Simulation summary

## In2Al3P2As3 [R3m]
PET-OMat-S (machine-learned potential) results
C44: 30.66 GPa